First-principles data

the reaction PhEt* + O* → cyclo[C(CHCH3)CHCHCHCHCH]* + OH* on Mo(111), PhEt: ethylbenzene | r2SCAN+rVV10//rev-vdW-DF2 (remark: not checked against measurements) | reaction energy for separately adsorbed reactants and products 0.05 eV
carbon-depositing step CCHC(C)CHCHCC* → CCHCHC(C)CHC* + C* on the (0001) face of ruthenium | optB88-vdW//rev-vdW-DF2 (remark: not checked against measurements) | reaction energy for separately adsorbed reactants and products -0.55 eV
bare TiN(100), reaction [CHO2]* + MoCl5 → Cl* + [CHO2]MoCl4* at a full inhibitor layer of HCOOH (bound by HCOOH → CHO2* + ½ H2; 5.6 per nm²), 1.78 nm² cell | optB88-vdW//r2SCAN+rVV10 (remark: not checked against measurements; its electronic state is in doubt) | reaction energy before product desorption, relative to the separated reactants -1.27 eV
the reaction CHCCHCC* → CCCHCC* + H* on Al/Rh-terminated RhAl(110) | optB88-vdW//rev-vdW-DF2 (remark: not checked against measurements) | reaction energy for separately adsorbed reactants and products 0.24 eV
surface reaction SiBr2CH3_ads → SiBrCH3_ads + Br_ads on single-crystal W(110) | r2SCAN+rVV10//rev-vdW-DF2 (remark: not checked against measurements) | reaction energy for separately adsorbed reactants and products 2.03 eV
SiBr3N(CH3)2* → SiBr2N(CH3)2* + Br* on the Si-terminated C54-TiSi2(111) surface | optB88-vdW//rev-vdW-DF2 (remark: not checked against measurements) | reaction energy for separately adsorbed reactants and products -0.99 eV
clean copper (111) surface, reaction [C5H7O2]* + Hf(NMe2)4 → NMe2* + [C5H7O2]Hf(NMe2)3* (Hf(NMe2)4 = tetrakis(dimethylamido)hafnium) at a full inhibitor layer of acetylacetone (enol) (bound by Hacac → C5H7O2* + ½ H2; 2.7 per nm²), simulation cell cross-section 1.48 nm² | optB88-vdW//r2SCAN+rVV10 (remark: not checked against measurements; a product has no bond to the surface, and might desorb) | reaction energy before product desorption, relative to the separated reactants -1.88 eV
decomposition of the NO adsorbate to N and O adatoms on aluminum-terminated Al3Ti(110) | rev-vdW-DF2 (remark: not checked against measurements) | reaction energy for separately adsorbed reactants and products -3.49 eV
the reaction cyclo[C(CH2CH3)(SiCl)CHCHCHCH]* → (EtCp)* + SiCl* on Si-terminated CoSi2(111) | r2SCAN+rVV10//rev-vdW-DF2 (remark: not checked against measurements) | reaction energy for separately adsorbed reactants and products -0.51 eV
amorphous HfO2 with 6.7 OH per nm², reaction O-[C3H9Si]* + Hf(NMe2)4 → O-Hf(NMe2)3* + [C3H9Si]NMe2 (Hf(NMe2)4 = tetrakis(dimethylamido)hafnium) at a full inhibitor layer of (diethylamino)trimethylsilane (bound by SiMe3(NEt2) + H* → SiC3H9* + C4H11N; 2.5 per nm²), less one molecule per cell,, 1.19 nm² cell | ωB97M-V//r2SCAN+rVV10 (remark: not checked against measurements; one patch of a glass that a learned potential made; other bonds change too) | reaction energy before product desorption, relative to the separated reactants -1.55 eV | ΔE_rxn (separated reactants → separated products) -0.52 eV
amorphous Ta2O5 with 4.7 OH per nm², reaction O-Hf(C5H5)(NMe2)2* + H2O → O-Hf(C5H5)(NMe2)(OH)* + HNMe2 (co-reactant's ligand exchange; following O-H* + HfCp(NMe2)3 → O-Hf(C5H5)(NMe2)2* + HNMe2; the grafted Hf is bonded to one O of the surface), 1.27 nm² cell | rev-vdW-DF2//r2SCAN+rVV10 (remark: not checked against measurements; one patch of a glass that a learned potential made; other bonds change too) | ΔE_rxn from the separated reactants to the separated products 0.20 eV | product-complex energy relative to the separated reactants (products adsorbed, not yet desorbed) -1.02 eV | energy of desorption of the gaseous product 1.22 eV
amorphous MoO3 with 4.1 OH per nm² (a model of molybdenum's native oxide), reaction Hf(NO3)4 → Hf(NO3)3* + NO3*, 1.46 nm² cell | ωB97M-V//r2SCAN+rVV10 (remark: not checked against measurements; one patch of a glass that a learned potential made) | reaction energy before product desorption, relative to the separated reactants 0.24 eV